First-principles data

compound; space group; case; functional; remark; result
divanadium nitride; P-31m; Zn diffusing interstitially; DFT (r2SCAN); -; "QTAIM charge of Zn in the ground-state configuration -0.94 e; magnetic moment of Zn in the lowest-energy state 0 Bohr magnetons; defect-induced volume change upon relaxation, lowest-energy state 16.9 Å^3; shortest Zn-V distance in the lowest-energy state 2.23 Å"
CuAu-type InGaAs2; -; defect pair of a Zn substitutional on Ga and a vacancy on the As sublattice, In and Ga in alternate (001) planes (the real alloy is mostly random), charge +2, atom: Zn with 3 As at 2.39 to 2.40 Å, part of the defect; DFT (r2SCAN); -; ground-state Bader charge of Zn 0.54 e
Ti2AlC; P6_3/mmc; Zn substitutional on Al; DFT (r2SCAN); -; "Zn Bader charge -0.99 e; magnetic moment on the Zn atom 0 Bohr magnetons; relaxation volume -0.1 Å^3; shortest zinc-titanium distance 2.88 Å; shortest zinc-aluminum distance 3.03 Å"
hydroxylated wz-ZnO(0001) (5.6 μ-OH nm⁻²); -; "surface Zn atom (bonded to 3 O, and to S of the adsorbate; 1.3 Å below the adsorbate-free surface's top heavy atom) beside intact adsorbed EtSH, adsorbate coverage of 0.92 per nm²"; r2SCAN on r2SCAN+rVV10 geometries; "the slab has an unscreened polarization field; at best metastable, as a reacted form is lower; a bond of the surface opens"; "ground-state Bader charge of Zn 1.23 e; Zn Bader charge (core-hole state, incl. hole charge) 1.79 e"
cuprite cuprous oxide; -; defect pair of a Zn substitutional on Cu and a vacancy on the Cu sublattice, charge 0, atom: Zn with 4 O at 2.02 Å, part of the defect; DFT (r2SCAN); -; ground-state Bader charge of Zn 1.27 e
zincblende zinc sulfide; -; defect pair of a vacancy on the S sublattice and a vacancy on the Zn sublattice, q = -2; DFT (r2SCAN); -; "q_Bader(Zn) averaged over 3 atoms 2.5 Å from the defect center 0.66 e; q_Bader(S) averaged over 3 atoms 2.8 Å from the defect center -0.91 e; q_Bader(S) averaged over 6 atoms 3.8 Å from the defect center -0.94 e; q_Bader(Zn) averaged over 6 atoms 3.9 Å from the defect center 0.92 e"
diniobium nitride; P-31m; Zn diffusing interstitially; DFT (r2SCAN); -; "Bader charge on Zn at the saddle point -0.63 e; Zn magnetic moment at the saddle point 0 Bohr magnetons; relaxation volume ΔV_rel at the transition state 14.4 Å^3; d_min(Zn-Nb) at the TS 2.23 Å; d_min(Zn-N) at the TS 2.72 Å"
bare Co(0001); -; "Zn atom (in CH3Zn; bonded to C, and to 3 Co of the surface) of reacted ZnMe2 (split into CH3Zn (on Co) and CH3 (on Co)), coverage 1.19 per nm²"; r2SCAN on r2SCAN+rVV10 geometries; other products may be lower; "ground-state Bader charge of Zn 0.48 e; Zn Bader charge (core-hole state, incl. hole charge) 0.73 e; Bader electrons gained by the adsorbate upon core-hole creation (overestimates the charge transfer) 0.80"
zincblende zinc selenide; F-43m; defect pair of a Cl substitutional on Se and a Li substitutional on Zn, q = 0; DFT (r2SCAN); -; "q_Bader(Zn) averaged over 3 atoms 3.1 Å from the defect center 0.84 e; q_Bader(Se) averaged over 3 atoms 3.2 Å from the defect center -0.90 e; q_Bader(Zn) averaged over 5 atoms 4.2 Å from the defect center 0.80 e; q_Bader(Se) averaged over 3 atoms 4.9 Å from the defect center -0.80 e; q_Bader(Zn) averaged over 2 atoms 5.2 Å from the defect center 0.80 e"
RuSi; Pm-3m; Zn on Si's site; DFT (r2SCAN); -; "Zn Bader charge 0.51 e; magnetic moment on the Zn atom 0 Bohr magnetons; relaxation volume 0.1 Å^3; shortest zinc-ruthenium distance 2.58 Å; shortest zinc-silicon distance 2.88 Å"
molybdenum monocarbide; P-6m2; Zn substitutional on Mo; DFT (r2SCAN); -; "Zn Bader charge 0.77 e; magnetic moment on the Zn atom 0 Bohr magnetons; relaxation volume 0.4 Å^3; shortest zinc-carbon distance 2.30 Å; shortest zinc-molybdenum distance 2.76 Å"
TaB2; P6/mmm; Zn migration by the vacancy mechanism, on Ta's site, paired with a vacancy of Ta; DFT (r2SCAN); -; "QTAIM charge of Zn in the ground-state configuration 0.72 e; magnetic moment of Zn in the lowest-energy state 0 Bohr magnetons; defect-induced volume change upon relaxation, lowest-energy state -2.7 Å^3; shortest Zn-B distance in the lowest-energy state 2.07 Å"